DFT results

| crystal | space group | system | functional | result |
|---|---|---|---|---|
| cubic Nb<sub>3</sub>Ru | Fm-3m | Hf substitutional on Nb (Hf<sub>Nb</sub>) (next to 8 Nb), sublattice concentration 1/24 | r2SCAN | lattice parameter along the a axis 6.441 Å; mean dopant-site bond length (CN = 8) 2.833 Å; relative change in volume per atom 0.483 % |
| fcc Co | - | Re at a substitutional site (Re<sub>Co</sub>), sublattice concentration 1/27 | PBEsol | lattice parameter along the a axis 3.478 Å; mean dopant-site bond length (CN = 12) 2.480 Å; relative change in volume per atom 0.931 % |
| hexagonal Co<sub>11</sub>Cu<sub>3</sub> | P-6m2 | - | PBEsol | lattice parameter along the a axis 2.460 Å; c-axis lattice parameter 28.23 Å |
| trigonal Ni<sub>2</sub>Ag<sub>2</sub>Cu<sub>2</sub>Al<sub>9</sub> | P3m1 | - | r2SCAN | lattice parameter along the a axis 4.173 Å; c-axis lattice parameter 15.10 Å |
| orthorhombic Si<sub>4</sub>C<sub>3</sub>Ge | Pmc2<sub>1</sub> | - | HSE06 | lattice parameter along the a axis 6.601 Å; unit cell dimension b 5.631 Å; c-axis lattice parameter 5.340 Å; density 3.697 g/cc; mean nearest-neighbour distance 1.958 Å; shortest interatomic distance 1.898 Å |
| trigonal MgCdS<sub>2</sub> | P3m1 | - | HSE06 | lattice parameter along the a axis 4.099 Å; c-axis lattice parameter 13.23 Å |
| tetragonal SrCa<sub>2</sub>LaNi | P4/mmm | - | r2SCAN | lattice parameter along the a axis 5.850 Å; c-axis lattice parameter 5.329 Å |
| rhombohedral Sr<sub>2</sub>PtNiO<sub>6</sub> | R-3 | La substitutional on Sr (La<sub>Sr</sub>), sublattice concentration 1/6 | PBEsol | lattice parameter along the a axis 5.564 Å; c-axis lattice parameter 13.02 Å; mean dopant-site bond length (CN = 9) 2.549 Å; relative change in volume per atom 0.602 % |
| orthorhombic RbLiCl<sub>2</sub> | Cmcm | S substitutional on Cl (S<sub>Cl</sub>) (4-fold site), sublattice concentration 1/24 | HSE06 | lattice parameter along the a axis 4.163 Å; unit cell dimension b 14.48 Å; c-axis lattice parameter 7.285 Å; mean dopant-site bond length (CN = 2) 2.477 Å; relative change in volume per atom 0.545 % |
| cubic Mg<sub>3</sub>N<sub>2</sub> | Ia-3 | F substitutional on N (F<sub>N</sub>) (site 1 of 2), sublattice concentration 1/16 | r2SCAN | lattice parameter along the a axis 9.990 Å; mean dopant-site bond length (CN = 6) 2.465 Å; relative change in volume per atom 1.752 % |
| ZnTa2O6 | P42/mnm | Ni substituting for Zn, 1 in 4 | HSE06 | lattice parameter along the a axis 4.741 Å; c-axis lattice parameter 9.168 Å; mean dopant-site bond length (CN = 6) 2.098 Å; relative change in volume per atom -0.393 % |
| monoclinic In<sub>2</sub>GaAl<sub>3</sub>P<sub>6</sub> | Pm | Si substitutional on In (Si<sub>In</sub>) (site 2 of 2), sublattice concentration 1/4 | r2SCAN | lattice parameter along the a axis 6.877 Å; unit cell dimension b 3.921 Å; c-axis lattice parameter 9.567 Å; mean dopant-site bond length (CN = 4) 2.322 Å; relative change in volume per atom -2.752 % |